| Formula | Symmetry | Theory | Remark | Incompressibility [GPa] |
|---|---|---|---|---|
| W4Nb5 | P-3m1, #164 | PET-MAD-S 1.6 (machine-learned potential) | - | 158 |
| MnIrP | P-62m, #189 | PBEsol | - | 231 |
| MgTiCu4 | F-43m | PET-OMAD-S (machine-learned potential) | - | 120 |
| Na2NiO3 | C2/m, #12 | PBEsol | - | 110 |
| Sr3CdO4 | Pm-3m, #221 | MACE-MPA-0 (machine-learned potential) | - | 90 |
| Rh6AgCu | C2/m, #12 | SevenNet-0 (machine-learned potential) | - | 208 |
| CaRuAs | P4/nmm, #129 | rVV10 | - | 69 |
| Nb3ZrSi2Sn2 | P-6m2, #187 | PET-OMat-S (machine-learned potential) | - | 121 |
| SrLa2Se2F4 | I4/mmm, #139 | PBEsol | - | 86 |
| VNiGa | P63/mmc, #194 | HSE06 | - | 186 |
| MgHg2Zn3Se6 | Pmm2 | PET-MAD-S 1.6 (machine-learned potential) | - | 53 |
| GeMg4O5 | I4/mmm, #139 | MACE-MPA-0 (machine-learned potential) | - | 128 |
| SrAu2Al2 | P4/nmm, #129 | HSE12s | - | 77 |
| CsRbK4I6 | C2/m, #12 | PET-OMat-S (machine-learned potential) | - | 10 |
| half-Heusler ZrPtPb | - | r2SCAN | - | 134 |
| CaLaMn4As4 | P4/mmm | PBEsol | - | 97 |
| K2ZrCl4Br2 | I4/m, #87 | PBEsol | - | 11 |
| Sr3MnFeO7 | Cmmm, #65 | SevenNet-l3i5 (machine-learned potential) | - | 114 |
| Mn4FePtPd4 | P4mm, #99 | MACE-MPA-0 (machine-learned potential) | not the ground state; doubtful: it relaxed to a cell whose proportions differ from the given one's by over 8% | 139 |
| Ta3W | Immm | PET-OMat-S (machine-learned potential) | - | 206 |
| CaCdOS | P63mc, #186 | PBEsol | - | 71 |
| MgZn3Se2Te2 | Pmm2, #25 | PET-OMat-S+D3(BJ) (machine-learned potential) | - | 51 |
| Ir2PtAl3 | P4/mmm, #123 | PBEsol | - | 227 |
| PdNi2Si6 | I4/mmm, #139 | MACE-MPA-0 (machine-learned potential) | - | 148 |
| NbAuMg | P63/mmc | r2SCAN | - | 128 |
| Ca3Al3Sn2TaO14 | P321, #150 | MACE-MPA-0 (machine-learned potential) | - | 92 |
| La4AlGa3O12 | P-1, #2 | PET-OMat-S (machine-learned potential) | - | 158 |
| Co7Ni2 | P-31m, #162 | MEAM (force field) | - | 207 |
| Ti4Ru3Al | Pmmm, #47 | MACE-MPA-0 (machine-learned potential) | - | 197 |
| KNi2S2 | I4/mmm, #139 | r2SCAN | - | 46 |
| LaRuSi2 | Cmcm, #63 | PBEsol | - | 123 |
| Ba4MnCuSi6 | Fmm2 | PBEsol | not the ground state | 56 |